Simulation summary

Task: estimate the r2SCAN meta-GGA result for NbIrSi in Imma.
Answer: ρ 11.84 g/cm^3, average nearest-neighbor distance 2.585 Å, unit-cell edge length a 4.925 Å, b-axis length 5.239 Å, unit-cell edge length c 6.811 Å and average of the 6 shortest interatomic distances from the Ir site 2.524 Å

Task: estimate the r2SCAN meta-GGA result for trigonal MgZn3S3Te in P3m1, trigonal.
Answer: unit-cell edge length a 3.994 Å, unit-cell edge length c 26.08 Å, ρ 4.094 g/cm^3 and average nearest-neighbor distance 2.384 Å

Q: What does HSE06 hybrid DFT give for monoclinic FeCo3Pd3 intermetallic in Cm, monoclinic?
A: The magnetic moment per atom is 1.47 μ_B/atom.

Q: What does PBEsol+SOC give for monoclinic Cs2PuO2Br4 in C2/m, monoclinic?
A: The highest spin moment of any atom is 1.947 Bohr magnetons and the maximum on-site orbital magnetic moment (absolute value) is 1.771 Bohr magnetons.

Q: What does DFT-LDA give for tetragonal HfZrInAl intermetallic in P4mm, tetragonal?
A: The electronic density of states near the Fermi level (within about 0.2 eV) is 0.745 states/eV per atom and the mean carrier speed at the Fermi energy is 3.931 10⁵ m/s.

Q: What does HSE06 hybrid DFT give for trigonal CoTiN2 (cobalt titanium nitride) in P3m1, trigonal (remark: doubtful: it includes the strain energy of another functional's geometry)?
A: The heat of formation is -0.54 eV atom⁻¹.

Task: estimate the r2SCAN+rVV10 result for tetragonal Pt2CoAl2 intermetallic in I4/mmm, tetragonal.
Answer: magnetic moment per atom 0.38 μ_B/atom

Q: What does AM05 give for orthorhombic TaVB4 (tantalum vanadium boride) in Pmma, orthorhombic (remark: doubtful: it includes the strain energy of another functional's geometry)?
A: The heat of formation is -0.74 eV atom⁻¹.

Task: estimate the HISS result for orthorhombic Ti2ZnGa3 intermetallic in Cmmm, orthorhombic (under uniaxial strain of -0.5% in the [100] direction).
Answer: calculated electronic band gap 0.00 eV

Task: estimate the EAM (force field) result for TiMo7 in Cmmm (-1% biaxial strain in the (100) plane).
Answer: cell volume per atom 15.6 A^3/atom

Q: What does SCAN give for rhombohedral HgAlSbS in R3m, rhombohedral (remark: doubtful: it includes the strain energy of another functional's geometry)?
A: The heat of formation is -0.34 eV atom⁻¹.

Q: What does SCAN give for tetragonal Tl2SeCl4Br2 in I4/mmm, tetragonal (-1.5% equibiaxial strain in (001))?
A: The average electron effective mass is 0.58 m₀.

Task: estimate the DFT (PBEsol) result for tetragonal WRu5Si4 (tungsten ruthenium silicide) in P4/mmm, tetragonal (remark: without LO-TO splitting).
Answer: highest Γ-point phonon frequency 467 cm-1

Q: What does DFT (PBEsol) give for BaRh2Sn in R-3m?
A: The electronic density of states near the Fermi level (within about 0.2 eV) is 0.710 states/eV per atom and the mean carrier speed at the Fermi energy is 4.315 10⁵ m/s.

Task: estimate the r2SCAN meta-GGA result for rhombohedral Pb3ZnS4 (lead zinc sulfide) in R-3m, rhombohedral.
Answer: hole effective mass (harmonic mean over directions) 0.206 m₀

Task: estimate the DFT (PBEsol) result for Ge in P43212 (-1.5% biaxial strain in the (100) plane).
Answer: median of the optical transition energies 2.016 eV, E(ε) − E(0) 4.247 meV per atom and average in-plane stress (σxx + σyy)/2 (tensile > 0) -2.244 GPa